{"formula": "one H atom on free-standing graphene with a Stone-Wales defect", "xc": "HSE06-D3(BJ) on r²SCAN+rVV10 geometries", "remark": "barely checked against measurements", "binding energy at the most stable site (relative to the free atom, positive if bound) [eV]": 1.80, "adsorption energy referenced to ½ H₂, at the deepest site [eV]": 0.46, "change in adsorption energy from the pristine sheet to the deepest site, negative if more strongly bound [eV]": -1.03}
{"formula": "MoN", "sg": "Pnma", "case": "bound He–vacancy pair, with the vacancy on the N site,, He next to 4 Mo and 3 N", "xc": "r²SCAN", "remark": "not checked against measurements", "vacancy trapping energy of interstitial helium neglecting zero-point energy (positive when trapping is favorable) [eV]": 0.68, "binding energy E_b between the vacancy and the He interstitial (zero-point vibrations included, positive if binding is favourable) [eV]": 0.73}
{"formula": "(001)-oriented anatase TiO₂ after surface hydroxylation (4.7 × 10¹⁴ terminal OH groups/cm²)", "case": "O atom (in C6H18N3O3Ti; bonded to 2 O) of the adsorbed product of the step O-Ti(NMe2)3* + O3 → O-Ti(NMe2)2(NMeCH2-OOOH)* (earlier: Ti(NMe2)4 binds at O-H and loses NMe2 as HNMe2), coverage 0.78 per nm²", "xc": "r²SCAN ΔSCF on r²SCAN+rVV10 geometries", "remark": "its lab check passed, but had no case like this; the real surface's full reconstruction is left out; the product may have lower forms", "initial-state term of ΔE_B(O 1s) relative to the substrate line [eV]": 3.21}
{"formula": "fluorite CeO₂", "case": "Arᵢ center", "xc": "DD-RSH-CAM", "remark": "this charge state isn't settled", "minimum Ar–O interatomic distance in charge state 0 [angstrom]": 2.51, "minimum Ar–O interatomic distance in charge state -1 [angstrom]": 2.53}
{"formula": "4H-SiC", "case": "Hᵢ-Ti_Si pair, in its lowest form at each charge", "xc": "HSE06", "remark": "not checked against measurements", "change in charged-state formation energy at E_F = VBM, q = -1, hydrostatic ΔV/V = -1.5% [meV]": 172, "change in charged-state formation energy at E_F = VBM, q = -1, hydrostatic ΔV/V = +1.5% [meV]": -169, "ΔE_form (-2% biaxial strain, (001) plane, q = -1, E_F at VBM) [meV]": 352, "ΔE_form (+2% biaxial strain, (001) plane, q = -1, E_F at VBM) [meV]": -558, "E_form(ε = -1%) − E_form(ε = 0), uniaxial σ ∥ [100], q = -1, E_F = E_V, lowest-energy orientation [meV]": 17, "E_form(ε = +1%) − E_form(ε = 0), uniaxial σ ∥ [100], q = -1, E_F = E_V, lowest-energy orientation [meV]": -129}
{"formula": "splitting of surface-bound HCOOH into surface-bound CHOH and O on the rhodium (111) surface already carrying 1.3 cyclopentadienyl ligands per square nanometer", "case": "1.57 nm² cell", "xc": "r²SCAN+rVV10//rev-vdW-DF2", "remark": "the same calculation in rev-vdW-DF2 missed its lab check on clean surfaces' barriers; the slab's lower magnetic state isn't used", "activation energy (E_a) relative to the adsorbed reactant state [eV]": 0.94, "E_TS − E(separately adsorbed products) [eV]": 0.87}
{"formula": "ZrSiO₄", "sg": "I4₁/amd", "case": "diffusion of interstitial Br, path: the lowest for long-range travel along one line, charge +1", "xc": "PBEsol", "remark": "a rival form or path lies close; not checked against measurements", "activation volume for migration (positive when the barrier increases with pressure) [Å3]": 3.5, "rate of change of the diffusion barrier with equibiaxial tensile strain in the (001) plane [meV/%]": -118, "lowest (signed) strain coefficient of the migration energy among orientations, under uniaxial tension along [100] [meV/%]": -176, "max. dE_m/dε over orientations (uniaxial stress ∥ [100], tensile ε > 0) [meV/%]": 64}
{"formula": "bare amorphous Al2O3", "case": "reacted MeOH (split into CH3O (on Al) and H (on O)), coverage 0.90 per nm²", "xc": "r²SCAN on r²SCAN+rVV10 geometries", "remark": "one small patch, and a learned potential made the glass; other products may be lower", "change in vacuum level on adsorption (after minus before) [eV]": -0.19}
{"formula": "amorphous Ga-Zn oxide (Ga:Zn = 1:2)", "case": "O atom (bonded to 1 Ga and 3 Zn; 3.98 Å from the defect) at interstitial H (charge -1; as a hydroxyl; nearest metals Ga at 2.3 Å, Ga at 2.5 Å, Ga at 2.5 Å, Zn at 3.0 Å and Zn at 3.5 Å)", "xc": "HSE06 on r²SCAN geometries", "remark": "such values missed their lab check; a learned potential made the glass; metals trap two of the electrons, and in HSE06 such forms are almost never as stable as charge +1", "¹⁷O quadrupole coupling C_Q (eQV_zz/h) [MHz]": 3.17}
{"formula": "formation of WHBr(CO)₅ from W(CO)₅ and HBr by gas-phase oxidative addition", "xc": "ωB97M-V//ωB97X-D3(BJ)", "Eckart tunneling coefficient of the highest-lying transition state at 100 °C": 1, "Eckart tunneling coefficient of the highest-lying transition state at 200 °C": 1, "Eckart tunneling coefficient of the highest-lying transition state at 300 °C": 1, "Eckart tunneling coefficient of the highest-lying transition state at 400 °C": 1}
{"formula": "amorphous indium-gallium oxide (1:2 In:Ga)", "case": "O atom (neighbours Ga at 1.84 Å (which has 4 O), Ga at 1.88 Å (4 O), Ga at 2.00 Å (6 O)), defect-free, quenched sample 8, 1 eV broadening, energy scale calibrated to ZnO's measured peak", "xc": "LAK with a full core hole on r²SCAN geometries", "remark": "not checked against measurements; a learned potential made the glass", "O K-edge σ_abs at peak 1 of 3 [Mb]": 1.29, "σ_peak (O K-edge, 2nd of 3 peaks) [Mb]": 0.72, "oxygen K-edge X-ray absorption cross section at peak 3 of 3 [Mb]": 0.79}
{"formula": "amorphous In-Ga-Zn-O (In:Ga:Zn = 3:1:2)", "case": "In atom (bonded to 5 O and 1 H; to 6 O without the defect; 2.08 Å from the defect) at an O vacancy with one H 3.3 Å away (charge -1; as H on metal; the missing O was bonded to 3 In and 1 Zn; the metals nearest to the vacant site are In at 1.7 Å, In at 2.1 Å, In at 2.5 Å, In at 2.7 Å and Zn at 3.7 Å)", "xc": "HSE06 on r²SCAN geometries", "remark": "such values missed their lab check, which had only other elements; a learned potential made the glass; it may ionize in a larger cell; metals trap two of the electrons, and in HSE06 such forms are almost never as stable as charge +1", "QCC C_Q for In-115 [MHz]": -183}
{"formula": "gaseous MgH", "case": "name: magnesium monohydride", "xc": "binary-encounter-Bethe (BEB) theory on G0W0 levels//ωB97X-D3(BJ)", "remark": "this method missed its lab check", "σ_max (total electron-impact ionization) [Å²]": 4.77}
{"formula": "HBr adsorbed on germanium (100)-(2×1) with one SH and one H on every dimer, the SH groups lined up on the same side of the row", "case": "coverage 0.78 per nm², intact", "xc": "r²SCAN+rVV10", "shortest Br-H···S hydrogen bond length, from adsorbate H to acceptor S [angstrom]": 2.06, "largest Br-H bond length change upon adsorption [angstrom]": 0.072}
{"formula": "amorphous In-Ga-Zn-O (In:Ga:Zn = 3:2:1)", "case": "Ga atom (bonded to 4 O; 3.20 Å from the defect) at interstitial H (charge -1; as a hydroxyl; nearest metals Zn at 2.4 Å, Ga at 2.4 Å, Ga at 2.5 Å, Ga at 2.7 Å and In at 2.9 Å)", "xc": "r²SCAN", "remark": "such values missed their lab check; a learned potential made the glass; metals trap two of the electrons, and in HSE06 such forms are almost never as stable as charge +1; includes a lasting rearrangement of the glass", "⁷¹Ga C_Q [MHz]": 11.1, "EFG tensor asymmetry": 0.46}
{"formula": "α-cristobalite SiO2(101) with 4.9 single silanols per nm²", "case": "band of the torsion of OH bonded to Si (one mode per cell) at the reacting site after the step Ge-O-H* + Hf(NMe2)4 → Ge-O-Hf(NMe2)3* + HNMe2 (earlier: GeCl4 binds at O-H and loses Cl as HCl, then H2O replaces the grafted group's Cl with OH, releasing HCl (three times)), 1.6 nm² cell", "xc": "PBEsol", "remark": "not checked against measurements; the product may have lower forms", "I_IR per cell (E ⊥ surface) [km/mol]": 31}